| Crystal | Space group | Theory | Closest interatomic contact involving tungsten [Å] |
|---|---|---|---|
| BaWO4 | P2_1/m, no. 11 | r2SCAN meta-GGA | 1.801 |